Computed values

compound; symmetry; case; theory; remark; result
MnFe3; Fm-3m, No. 225; -; DFT-HSE06; -; "near-Fermi-level density of states (DOS, window half-width ≈ 0.4 eV) 0.492 states/eV per atom; spin polarization near EF -62.68 %; max. atomic spin moment ms 3.545 Bohr magnetons"
MnTiF6; P-1, No. 2; -3% (010) biaxial strain; DFT-HSE06; -; net magnetization 0.00 μB per atom
Au2Al3; P-3m1; -; PET-OMAD-S (machine-learned potential); -; lowest zone-center optical phonon frequency (negative if imaginary) 33.97 cm^-1
BaCaSnAs2; Cmc21, No. 36; -; DFT-r2SCAN; -; calculated minimum direct energy gap 0.997 eV
Ti2Co3Ir; R-3m; -; DFT (LDA); doubtful: it includes the strain energy of another functional's geometry; enthalpy of formation -0.44 eV per atom
Co5Cu4; I4/mmm, No. 139; -; MS-B86bl; -; calculated bandgap energy 0.00 eV
SrMgYTaO6; F-43m; on the lattice of BaMgYTaO6; AM05; -; calculated bandgap energy 3.07 eV
Sc2PtCoGa4; Amm2; -; DFT (LDA); -; near-Fermi-level density of states (DOS, window half-width ≈ 0.2 eV) 0.616 states/eV per atom